Calculations on Hf3Zr3Mo4N6S8Br4F2 in P3 with DFT (r2SCAN) yield a modulus of elasticity in shear of 18 GPa and a modulus of elasticity of 47 GPa. With DFT (r2SCAN), we obtain for Ir3Sb2Te9 in Cmcm a modulus of elasticity in shear of 22 GPa and a modulus of elasticity of 55 GPa. With DFT (r2SCAN), we obtain for trigonal iridium (Ir) in P$\bar{3}$m1 a modulus of elasticity in shear of 221 GPa and a modulus of elasticity of 555 GPa. In the lab, Ir (Fm-3m) shows a shear modulus of 214 GPa. In the lab, Ir (fcc, Fm-3m) shows a Young's modulus of 520 GPa. Calculations on monoclinic Sc$_4$Se$_5$S in C2/m with DFT (r2SCAN) yield a modulus of elasticity in shear of 32 GPa and a modulus of elasticity of 79 GPa. With r2SCAN+U, we obtain for orthorhombic Ba$_2$Bi$_2$O$_5$ in Pbam a modulus of elasticity in shear of 35 GPa and a modulus of elasticity of 89 GPa. Calculations on rhombohedral Ga$_2$AlS$_4$ in R$\bar{3}$m with r2SCAN+rVV10 yield a modulus of elasticity in shear of 24 GPa and a modulus of elasticity of 60 GPa. With DFT (r2SCAN), we obtain for cubic Y$_3$MgN in Pm$\bar{3}$m a modulus of elasticity in shear of 53 GPa and a modulus of elasticity of 129 GPa. Calculations on HfCu in P4/nmm with DFT (PBEsol) yield a modulus of elasticity in shear of 61 GPa and a modulus of elasticity of 159 GPa. Calculations on cubic Li$_3$YAu$_{12}$ in Im$\bar{3}$m with DFT (r2SCAN) yield a modulus of elasticity in shear of 11 GPa and a modulus of elasticity of 33 GPa. With DFT (PBEsol), we obtain for orthorhombic Pt$_4$CuAl in Cmmm a modulus of elasticity in shear of 83 GPa and a modulus of elasticity of 224 GPa. Calculations on Ac2MgIr in Fm-3m with r2SCAN+rVV10 yield a modulus of elasticity in shear of 14 GPa and a modulus of elasticity of 39 GPa. With DFT (r2SCAN), we obtain for monoclinic Mn$_2$Fe$_2$NiBi$_4$ in C2/m a modulus of elasticity in shear of 21 GPa and a modulus of elasticity of 54 GPa. With DFT (r2SCAN), we obtain for Zn2AuAlTe4 in I-42m a modulus of elasticity in shear of 23 GPa and a modulus of elasticity of 60 GPa. With DFT (r2SCAN), we obtain for tetragonal Hf$_5$Ge$_2$Si$_3$O$_{20}$ in I4$_1$/amd a modulus of elasticity in shear of 105 GPa and a modulus of elasticity of 274 GPa. With DFT (r2SCAN), we obtain for Cs4NaSnWO3F9 in Pm a modulus of elasticity in shear of 11 GPa and a modulus of elasticity of 29 GPa. With DFT (r2SCAN), we obtain for Ti2InN in P63/mmc a modulus of elasticity in shear of 95 GPa and a modulus of elasticity of 235 GPa. Calculations on cubic La$_3$BiO in Pm$\bar{3}$m with r2SCAN+rVV10 yield a modulus of elasticity in shear of 29 GPa and a modulus of elasticity of 76 GPa. Calculations on tetragonal manganese mononitride (MnN) in P4 with DFT (r2SCAN) yield a modulus of elasticity in shear of 118 GPa and a modulus of elasticity of 295 GPa. With DFT (r2SCAN), we obtain for cubic CdCu4Tb in No. 216 a modulus of elasticity in shear of 53 GPa and a modulus of elasticity of 138 GPa. With DFT (PBEsol), we obtain for monoclinic Cd$_2$ZnBeTe$_4$ in Pc a modulus of elasticity in shear of 21 GPa and a modulus of elasticity of 54 GPa. With r2SCAN+rVV10, we obtain for monoclinic BeIn$_2$S$_4$ in Pc a modulus of elasticity in shear of 24 GPa and a modulus of elasticity of 61 GPa. With r2SCAN+U, we obtain for triclinic Cr$_2$TiO$_5$ in P$\bar{1}$ a modulus of elasticity in shear of 101 GPa and a modulus of elasticity of 260 GPa. With DFT (r2SCAN), we obtain for trigonal Ca$_2$ZnAl$_2$GeSi$_2$ in P3m1 a modulus of elasticity in shear of 41 GPa and a modulus of elasticity of 101 GPa. Calculations on Fe13Cu2Si4 in R-3m with DFT (r2SCAN) yield a modulus of elasticity in shear of 65 GPa and a modulus of elasticity of 174 GPa.